First-principles data

crystal; case; functional; remark; result
P42/nmc tetragonal Hf₀.₅Zr₀.₅O₂ containing 6.25% germanium on the metal sites; Hf₁₅Zr₁₅Ge₂O₆₄ SQS supercell, one configuration, matched to the polar phase's (111) plane at -1% biaxial strain, own lowest-energy orientation; DFT-LDA; "the same calculation in r2SCAN+rVV10 missed its lab check; the tetragonal cell is distorted, and is tetragonal only on average"; "average clamped static dielectric constant 34.6; zero-frequency out-of-plane permittivity, strain-clamped, with the fourfold axis roughly 55° from the film normal 37.1; smallest principal component of the clamped static dielectric tensor 19.4; intermediate principal low-frequency dielectric constant at constant strain, ionic plus electronic 38.3; highest principal component of the static clamped-strain permittivity 46.0"
HfO₂ (polar orthorhombic, Pca2_1) co-doped with Y on 3.12% and Sc on 3.12% of cation sites, with charge-compensating vacancies on 1.56% of the O sublattice; zero pressure, one Hf₃₀YScO₆₃ SQS; DFT (r2SCAN); -; "average clamped static dielectric constant 21.4; κ along the long axis a (static, fixed strain) 19.0; static dielectric tensor component ε22 at constant strain 23.0; static dielectric constant along the polar c axis at fixed strain 22.3"
strontium-doped ZrO₂, monoclinic P21/c polymorph, 6.25% cation-site substitution, 3.12% of O sites vacant as compensation; zero pressure, one Zr₃₀Sr₂O₆₂ SQS; DFT-LDA; -; "average clamped static dielectric constant 19.7; smallest principal component of the clamped static dielectric tensor 16.7; intermediate principal low-frequency dielectric constant at constant strain, ionic plus electronic 20.3; highest principal component of the static clamped-strain permittivity 22.1"
monoclinic (P21/c) ZrO2 with Al on 12.5% of the cation sites and compensating vacancies on 3.12% of the O sites, with the dopants filling adjacent cation planes in turn, normal to the polar phase's a axis; fully relaxed Zr₂₈Al₄O₆₂ supercell; hybrid DFT (HSE06); -; "average clamped static dielectric constant 18.8; smallest principal component of the clamped static dielectric tensor 15.5; intermediate principal low-frequency dielectric constant at constant strain, ionic plus electronic 19.8; highest principal component of the static clamped-strain permittivity 21.1"
Ce-doped monoclinic HfO₂ (P21/c) with 6.25% of cation sites substituted; Hf₃₀Ce₂O₆₄ SQS supercell, one configuration, matched to the polar phase's (111) plane at -2% biaxial strain, own lowest-energy orientation; DFT (PBEsol); "not checked against measurements; the monoclinic phase is strongly distorted"; "average clamped static dielectric constant 23.2; static permittivity normal to the film at fixed strain, with its long axis at about 55° to the film's normal, its twofold axis at about 55° to the film's normal and the normal within its acute angle 22.6; direction-averaged optical permittivity 5.11; smallest principal component of the clamped static dielectric tensor 16.7; intermediate principal low-frequency dielectric constant at constant strain, ionic plus electronic 22.1; highest principal component of the static clamped-strain permittivity 30.7"
charge-compensated Sb-doped tetragonal Hf₀.₅Zr₀.₅O₂ (P42/nmc) with Sb on 6.25% of cation sites and vacancies on 1.56% of O sites; zero pressure, one Hf₁₅Zr₁₅Sb₂O₆₃ SQS; r2SCAN+rVV10; "this method missed its lab check; the tetragonal cell is distorted, and is tetragonal only on average"; "average clamped static dielectric constant 36.7; smallest principal component of the clamped static dielectric tensor 22.8; intermediate principal low-frequency dielectric constant at constant strain, ionic plus electronic 38.3; highest principal component of the static clamped-strain permittivity 49.1"
polar orthorhombic (Pca21) HfO₂ with Mg on 6.25% of the cation sites and Ta on 12.5% of the cation sites; zero pressure, one Hf₂₆Ta₄Mg₂O₆₄ SQS; hybrid DFT (HSE06); -; "average clamped static dielectric constant 22.3; κ along the long axis a (static, fixed strain) 19.3; static dielectric tensor component ε22 at constant strain 24.2; static dielectric constant along the polar c axis at fixed strain 23.3"
Hf₀.₅Zr₀.₅O₂ (polar orthorhombic, Pca2_1) co-doped with Y on 6.25% and Gd on 6.25% of cation sites, with charge-compensating vacancies on 3.12% of the O sublattice; zero pressure, one Hf₁₄Zr₁₄Y₂Gd₂O₆₂ SQS; DFT (PBEsol); -; "average clamped static dielectric constant 25.7; κ along the long axis a (static, fixed strain) 21.8; static dielectric tensor component ε22 at constant strain 25.9; static dielectric constant along the polar c axis at fixed strain 29.5"
tetragonal (P42/nmc) ZrO2; clamped to the polar phase's (111) plane at +2% biaxial strain, in its own lowest orientation; r2SCAN+rVV10; "this method missed its lab check; functionals disagree widely"; "average clamped static dielectric constant 77.5; zero-frequency out-of-plane permittivity, strain-clamped, with the fourfold axis roughly 55° from the film normal 32.8; smallest principal component of the clamped static dielectric tensor 17.5; intermediate principal low-frequency dielectric constant at constant strain, ionic plus electronic 43.2; highest principal component of the static clamped-strain permittivity 171.6"
polar orthorhombic ZrO₂ with Ti substituting for 12.5% of the cations; zero pressure, one Zr₂₈Ti₄O₆₄ SQS; DFT-LDA; -; "average clamped static dielectric constant 28.4; κ along the long axis a (static, fixed strain) 24.2; static dielectric tensor component ε22 at constant strain 31.2; static dielectric constant along the polar c axis at fixed strain 29.9"
V-doped polar orthorhombic (Pca2_1) ZrO₂ with V on 12.5% of the cation sites and compensating vacancies on 3.12% of the cation sites; zero pressure, one Zr₂₇V₄O₆₄ SQS; r2SCAN+rVV10; -; "average clamped static dielectric constant 30.3; κ along the long axis a (static, fixed strain) 23.2; static dielectric tensor component ε22 at constant strain 30.2; static dielectric constant along the polar c axis at fixed strain 37.6"
monoclinic (P21/c) HfO2 with uncompensated vacancies on 3.12% of the O sites; stress-free, Hf32O62 cell; r2SCAN+rVV10; not checked against measurements; "average clamped static dielectric constant 17.6; direction-averaged optical permittivity 5.01; smallest principal component of the clamped static dielectric tensor 14.3; intermediate principal low-frequency dielectric constant at constant strain, ionic plus electronic 18.3; highest principal component of the static clamped-strain permittivity 20.0"